r2SCAN run on tetragonal MgBeS2 [I-42d, #122] finished: electrons per atom (filled shells, S 3p) = 5.0, band centre from the valence band top (filled shells, S 3p) = -1.92 eV
r2SCAN run on InS [R-3m] finished: electrons per atom (filled shells, In 5s) = 1.4, band centre from the valence band top (filled shells, In 5s) = -4.48 eV, electrons per atom (filled shells, In 5p) = 1.3, electrons per atom (filled shells, S 3p) = 4.6, band centre from the valence band top (filled shells, S 3p) = -3.28 eV
r2SCAN run on CrCoRuGa [F-43m] finished: electrons per atom (filled shells, Ga 4s) = 1.2, band centre from the Fermi level (filled shells, Ga 4s) = -7.50 eV, electrons per atom (filled shells, Ga 4p) = 2.4, band centre from the Fermi level (filled shells, Ga 4p) = -3.90 eV
r2SCAN run on tetragonal Sr2LaPd4Sn3 [P-4m2, #115] finished: electrons per atom (filled shells, Sn 5s) = 1.5, band centre from the Fermi level (filled shells, Sn 5s) = -7.54 eV, electrons per atom (filled shells, Sn 5p) = 3.1, band centre from the Fermi level (filled shells, Sn 5p) = -2.48 eV
r2SCAN+rVV10 run on triclinic BC20BrF14 [P-1, #2] finished: electrons per atom (filled shells, B 2p) = 1.6, band centre from the valence band top (filled shells, B 2p) = -3.87 eV, electrons per atom (filled shells, C 2p) = 2.4, band centre from the valence band top (filled shells, C 2p) = -5.69 eV, electrons per atom (filled shells, Br 4p) = 5.1, band centre from the valence band top (filled shells, Br 4p) = -2.38 eV
r2SCAN run on La2Ni3PtGe4 [P-4m2] finished: electrons per atom (filled shells, La 5d) = 2.3, band centre from the Fermi level (filled shells, La 5d) = -2.85 eV, electrons per atom (filled shells, La 4f) = 0.2, band centre from the Fermi level (filled shells, La 4f) = -1.98 eV, electrons per atom (filled shells, Ni 3d) = 8.8, band centre from the Fermi level (filled shells, Ni 3d) = -2.12 eV
r2SCAN run on monoclinic Ca5Si4 [C2/m, #12] finished: electrons per atom (filled shells, Si 3p) = 3.8, band centre from the Fermi level (filled shells, Si 3p) = -2.44 eV
r2SCAN+U run on rhombohedral CeV3(BO3)4 [R32, #155] finished: electrons per atom (filled shells, Ce 5d) = 1.1, band centre from the valence band top (filled shells, Ce 5d) = -5.34 eV, electrons per atom (filled shells, Ce 4f) = 1.2, band centre from the valence band top (filled shells, Ce 4f) = -0.22 eV, electrons per atom (filled shells, V 3d) = 3.1, band centre from the valence band top (filled shells, V 3d) = -2.75 eV
r2SCAN run on trigonal Cs3Ag2ScF9 [P-3m1, #164] finished: electrons per atom (filled shells, Cs 5p) = 5.9, band centre from the Fermi level (filled shells, Cs 5p) = -6.86 eV, electrons per atom (filled shells, Ag 4d) = 9.6, band centre from the Fermi level (filled shells, Ag 4d) = -2.24 eV, electrons per atom (filled shells, Sc 3d) = 1.0, band centre from the Fermi level (filled shells, Sc 3d) = -4.65 eV
r2SCAN run on HfTi2Pd4Sb4 [I-42m] finished: electrons per atom (filled shells, Hf 5d) = 2.9, band centre from the valence band top (filled shells, Hf 5d) = -2.55 eV, electrons per atom (filled shells, Ti 3d) = 2.8, band centre from the valence band top (filled shells, Ti 3d) = -1.78 eV, electrons per atom (filled shells, Pd 4d) = 9.2, band centre from the valence band top (filled shells, Pd 4d) = -3.90 eV
r2SCAN run on orthorhombic V3NiIr2 [Cmmm, #65] finished: electrons per atom (filled shells, V 3d) = 3.9, band centre from the Fermi level (filled shells, V 3d) = -2.06 eV, electrons per atom (filled shells, Ni 3d) = 8.8, band centre from the Fermi level (filled shells, Ni 3d) = -2.25 eV, electrons per atom (filled shells, Ir 5d) = 7.9, band centre from the Fermi level (filled shells, Ir 5d) = -3.64 eV
r2SCAN run on tetragonal ScHfZr2N [P4/mmm, #123] finished: electrons per atom (filled shells, Sc 3d) = 1.7, band centre from the Fermi level (filled shells, Sc 3d) = -1.00 eV, electrons per atom (filled shells, Hf 5d) = 2.8, band centre from the Fermi level (filled shells, Hf 5d) = -1.84 eV, electrons per atom (filled shells, Zr 4d) = 3.0, band centre from the Fermi level (filled shells, Zr 4d) = -1.60 eV
r2SCAN run on AgTi2(PO4)3 [R-3c] finished: electrons per atom (filled shells, O 2p) = 5.0, band centre from the valence band top (filled shells, O 2p) = -3.76 eV
r2SCAN+rVV10 run on Rb2PdBrCl3 [Amm2] finished: electrons per atom (filled shells, Rb 4p) = 6.0, band centre from the valence band top (filled shells, Rb 4p) = -9.28 eV, electrons per atom (filled shells, Pd 4d) = 8.8, band centre from the valence band top (filled shells, Pd 4d) = -1.46 eV, electrons per atom (filled shells, Br 4p) = 5.5, band centre from the valence band top (filled shells, Br 4p) = -1.66 eV
r2SCAN run on triclinic copper(II) metavanadate [P-1, #2] finished: electrons per atom (filled shells, Cu 3d) = 9.1, band centre from the valence band top (filled shells, Cu 3d) = -1.99 eV, electrons per atom (filled shells, V 3d) = 2.9, band centre from the valence band top (filled shells, V 3d) = -3.81 eV, electrons per atom (filled shells, O 2p) = 4.8, band centre from the valence band top (filled shells, O 2p) = -3.03 eV
r2SCAN run on YSb3O9 [P21/m] finished: electrons per atom (filled shells, O 2p) = 5.0, band centre from the valence band top (filled shells, O 2p) = -2.65 eV
r2SCAN run on orthorhombic La2NiPdGe4 [Amm2, #38] finished: electrons per atom (filled shells, La 5d) = 2.2, band centre from the Fermi level (filled shells, La 5d) = -2.58 eV, electrons per atom (filled shells, La 4f) = 0.2, band centre from the Fermi level (filled shells, La 4f) = -1.75 eV, electrons per atom (filled shells, Ni 3d) = 8.9, band centre from the Fermi level (filled shells, Ni 3d) = -2.10 eV
r2SCAN run on orthorhombic AgAu4Zn8 [Pmm2, #25] finished: electrons per atom (filled shells, Ag 4d) = 9.9, band centre from the Fermi level (filled shells, Ag 4d) = -5.11 eV, electrons per atom (filled shells, Au 5d) = 9.8, band centre from the Fermi level (filled shells, Au 5d) = -5.18 eV, electrons per atom (filled shells, Zn 3d) = 10, band centre from the Fermi level (filled shells, Zn 3d) = -7.86 eV
r2SCAN run on orthorhombic CrRh2Ir [Ama2, #40] finished: electrons per atom (filled shells, Cr 3d) = 4.9, band centre from the Fermi level (filled shells, Cr 3d) = -2.45 eV, electrons per atom (filled shells, Rh 4d) = 8.2, band centre from the Fermi level (filled shells, Rh 4d) = -3.26 eV, electrons per atom (filled shells, Ir 5d) = 7.8, band centre from the Fermi level (filled shells, Ir 5d) = -3.73 eV
r2SCAN run on beta-dimagnesium diphosphate [C2/m, #12] finished: electrons per atom (filled shells, P 3p) = 1.1, band centre from the valence band top (filled shells, P 3p) = -5.45 eV, electrons per atom (filled shells, O 2p) = 5.2, band centre from the valence band top (filled shells, O 2p) = -2.85 eV
r2SCAN+rVV10 run on triclinic RbSb2Cl7 [P-1, #2] finished: electrons per atom (filled shells, Rb 4p) = 6.0, band centre from the valence band top (filled shells, Rb 4p) = -8.98 eV, electrons per atom (filled shells, Sb 5s) = 1.9, band centre from the valence band top (filled shells, Sb 5s) = -6.92 eV, electrons per atom (filled shells, Sb 5p) = 2.0, electrons per atom (filled shells, Cl 3p) = 5.5
r2SCAN+rVV10 run on monoclinic potassium dioxodithiomolybdate [C2/c, #15] finished: electrons per atom (filled shells, S 3p) = 4.7, band centre from the valence band top (filled shells, S 3p) = -1.49 eV
r2SCAN run on tetragonal HfZrTiNb [P4mm, #99] finished: electrons per atom (filled shells, Nb 4d) = 4.5, band centre from the Fermi level (filled shells, Nb 4d) = -1.64 eV
r2SCAN+rVV10 run on triclinic C12H10N4O3 [P-1, #2] finished: electrons per atom (filled shells, C 2p) = 2.7, band centre from the valence band top (filled shells, C 2p) = -5.14 eV, electrons per atom (filled shells, H 1s) = 0.7, band centre from the valence band top (filled shells, H 1s) = -6.25 eV, electrons per atom (filled shells, O 2p) = 4.5, band centre from the valence band top (filled shells, O 2p) = -3.61 eV
r2SCAN+rVV10 run on triclinic C16H16N2O2 [P-1, #2] finished: electrons per atom (filled shells, N 2p) = 3.5, band centre from the valence band top (filled shells, N 2p) = -6.09 eV
r2SCAN run on KAu4In2 [I4/mcm] finished: electrons per atom (filled shells, K 3p) = 6.0, band centre from the Fermi level (filled shells, K 3p) = -14.79 eV, electrons per atom (filled shells, Au 5d) = 9.7, band centre from the Fermi level (filled shells, Au 5d) = -4.61 eV, electrons per atom (filled shells, In 5s) = 1.4, band centre from the Fermi level (filled shells, In 5s) = -5.77 eV
r2SCAN run on monoclinic V4Cr2Ge3C3 [C2/c, #15] finished: electrons per atom (filled shells, Ge 4p) = 2.8, band centre from the Fermi level (filled shells, Ge 4p) = -3.94 eV, electrons per atom (filled shells, C 2p) = 3.3, band centre from the Fermi level (filled shells, C 2p) = -4.71 eV
r2SCAN run on Hf3PtAl3Si2 [P-62m] finished: electrons per atom (filled shells, Si 3p) = 3.0, band centre from the Fermi level (filled shells, Si 3p) = -3.99 eV
r2SCAN run on orthorhombic Pd4GaSn [Pnma, #62] finished: electrons per atom (filled shells, Sn 5s) = 1.3, band centre from the Fermi level (filled shells, Sn 5s) = -8.01 eV, electrons per atom (filled shells, Sn 5p) = 2.5, band centre from the Fermi level (filled shells, Sn 5p) = -3.74 eV
r2SCAN run on cubic HfZn22 [Fd-3m, #227] finished: electrons per atom (filled shells, Hf 5d) = 4.3, band centre from the Fermi level (filled shells, Hf 5d) = -2.09 eV, electrons per atom (filled shells, Zn 3d) = 10, band centre from the Fermi level (filled shells, Zn 3d) = -7.99 eV
r2SCAN run on Zr3Cu4Si6 [I4/mmm] finished: electrons per atom (filled shells, Zr 4d) = 3.4, band centre from the Fermi level (filled shells, Zr 4d) = -2.58 eV, electrons per atom (filled shells, Cu 3d) = 9.7, band centre from the Fermi level (filled shells, Cu 3d) = -4.09 eV, electrons per atom (filled shells, Si 3p) = 3.0, band centre from the Fermi level (filled shells, Si 3p) = -3.72 eV
r2SCAN run on Ce2N2H [P-3m1] finished: electrons per atom (filled shells, H 1s) = 1.2, band centre from the Fermi level (filled shells, H 1s) = -4.05 eV